Simulation summary

monoclinic SrGaSn2 [C2/c] was studied in r2SCAN, where its Sn 5p electron count per atom (filled states) equals 2.8 and its centre of gravity of the occupied Sn 5p states with respect to the Fermi energy equals -2.48 eV. orthorhombic RbPaNpO6 [Imma] was studied in r2SCAN, where its Np 6d electron count per atom (filled states) equals 1.6, its VBM-referenced center of mass of the occupied Np 6d partial DOS equals -3.54 eV, its Np 5f electron count per atom (filled states) equals 3.6, its VBM-referenced center of mass of the occupied Np 5f partial DOS equals -1.63 eV, its O 2p electron count per atom (filled states) equals 4.5 and its VBM-referenced center of mass of the occupied O 2p partial DOS equals -2.40 eV. rhombohedral Ba3Ta2O8 [R-3m] was studied in r2SCAN, where its Ba 5p electron count per atom (filled states) equals 6.0, its VBM-referenced center of mass of the occupied Ba 5p partial DOS equals -10.00 eV, its Ta 5d electron count per atom (filled states) equals 2.6, its VBM-referenced center of mass of the occupied Ta 5d partial DOS equals -2.31 eV, its O 2p electron count per atom (filled states) equals 5.0 and its VBM-referenced center of mass of the occupied O 2p partial DOS equals -1.29 eV. Within r2SCAN, tetragonal La2Y2Ag [I4/mmm] is found to have an Ag 4d electron count per atom (filled states) of 9.7 and a centre of gravity of the occupied Ag 4d states with respect to the Fermi energy of -5.12 eV. Within r2SCAN+rVV10, BaSrMnSe3 [Pnma] is found to have a Ba 5p electron count per atom (filled states) of 6.0, a VBM-referenced center of mass of the occupied Ba 5p partial DOS of -12.68 eV, a Mn 3d electron count per atom (filled states) of 5.4, a VBM-referenced center of mass of the occupied Mn 3d partial DOS of -2.56 eV, a Se 4p electron count per atom (filled states) of 5.3 and a VBM-referenced center of mass of the occupied Se 4p partial DOS of -2.01 eV. orthorhombic Zr4V4Ni3Ru [Amm2] was studied in r2SCAN, where its Zr 4d electron count per atom (filled states) equals 3.2, its centre of gravity of the occupied Zr 4d states with respect to the Fermi energy equals -1.85 eV, its V 3d electron count per atom (filled states) equals 3.9, its centre of gravity of the occupied V 3d states with respect to the Fermi energy equals -1.50 eV, its Ni 3d electron count per atom (filled states) equals 8.8 and its centre of gravity of the occupied Ni 3d states with respect to the Fermi energy equals -2.34 eV. Mg2PtO4 [Imma] was studied in r2SCAN, where its Pt 5d electron count per atom (filled states) equals 7.6, its VBM-referenced center of mass of the occupied Pt 5d partial DOS equals -4.00 eV, its O 2p electron count per atom (filled states) equals 5.2 and its VBM-referenced center of mass of the occupied O 2p partial DOS equals -3.66 eV. Au2AgSn [Fm-3m] was studied in r2SCAN, where its Au 5d electron count per atom (filled states) equals 9.7, its centre of gravity of the occupied Au 5d states with respect to the Fermi energy equals -4.64 eV, its Ag 4d electron count per atom (filled states) equals 9.9, its centre of gravity of the occupied Ag 4d states with respect to the Fermi energy equals -4.69 eV, its Sn 5s electron count per atom (filled states) equals 1.8 and its centre of gravity of the occupied Sn 5s states with respect to the Fermi energy equals -6.97 eV. Within r2SCAN, Eu2VO4(CO3) [P-1] is found to have a Eu 5d electron count per atom (filled states) of 0.9, a centre of gravity of the occupied Eu 5d states with respect to the Fermi energy of -5.13 eV, a Eu 4f electron count per atom (filled states) of 6.6, a centre of gravity of the occupied Eu 4f states with respect to the Fermi energy of -0.71 eV, a V 3d electron count per atom (filled states) of 3.0 and a centre of gravity of the occupied V 3d states with respect to the Fermi energy of -5.64 eV. Within r2SCAN, GdRh2B2C [I4/mmm] is found to have a Gd 5d electron count per atom (filled states) of 1.7, a centre of gravity of the occupied Gd 5d states with respect to the Fermi energy of -3.22 eV, a Gd 4f electron count per atom (filled states) of 7.1, a centre of gravity of the occupied Gd 4f states with respect to the Fermi energy of -4.96 eV, a Rh 4d electron count per atom (filled states) of 8.2 and a centre of gravity of the occupied Rh 4d states with respect to the Fermi energy of -2.64 eV. Within r2SCAN, orthorhombic La3Mg2Zn [Cmmm] is found to have a La 5d electron count per atom (filled states) of 2.7, a centre of gravity of the occupied La 5d states with respect to the Fermi energy of -1.22 eV, a La 4f electron count per atom (filled states) of 0.1, a centre of gravity of the occupied La 4f states with respect to the Fermi energy of -0.72 eV, a Zn 3d electron count per atom (filled states) of 9.9 and a centre of gravity of the occupied Zn 3d states with respect to the Fermi energy of -7.09 eV. Within r2SCAN+rVV10, Mg3In2Se6 [R3] is found to have an In 5s electron count per atom (filled states) of 1.0, a VBM-referenced center of mass of the occupied In 5s partial DOS of -5.97 eV, an In 5p electron count per atom (filled states) of 1.6, a Se 4p electron count per atom (filled states) of 5.0 and a VBM-referenced center of mass of the occupied Se 4p partial DOS of -2.00 eV. Within r2SCAN+U+rVV10, triclinic C7H10CoN2O11 [P-1] is found to have a C 2p electron count per atom (filled states) of 2.4, a VBM-referenced center of mass of the occupied C 2p partial DOS of -5.65 eV, an O 2p electron count per atom (filled states) of 4.7 and a VBM-referenced center of mass of the occupied O 2p partial DOS of -4.40 eV. orthorhombic ScAu7Zn5 [Imm2] was studied in r2SCAN, where its Sc 3d electron count per atom (filled states) equals 1.9, its centre of gravity of the occupied Sc 3d states with respect to the Fermi energy equals -2.48 eV, its Au 5d electron count per atom (filled states) equals 9.8, its centre of gravity of the occupied Au 5d states with respect to the Fermi energy equals -4.85 eV, its Zn 3d electron count per atom (filled states) equals 10 and its centre of gravity of the occupied Zn 3d states with respect to the Fermi energy equals -7.83 eV. Within r2SCAN, Sc3Rh2Ga9 [Immm] is found to have a Ga 4p electron count per atom (filled states) of 2.3 and a centre of gravity of the occupied Ga 4p states with respect to the Fermi energy of -3.98 eV. tetragonal Hf2FeIr2CuGa2 [P-4m2] was studied in r2SCAN, where its Cu 3d electron count per atom (filled states) equals 9.7, its centre of gravity of the occupied Cu 3d states with respect to the Fermi energy equals -3.54 eV, its Ga 4s electron count per atom (filled states) equals 1.1, its centre of gravity of the occupied Ga 4s states with respect to the Fermi energy equals -7.61 eV, its Ga 4p electron count per atom (filled states) equals 2.5 and its centre of gravity of the occupied Ga 4p states with respect to the Fermi energy equals -3.78 eV.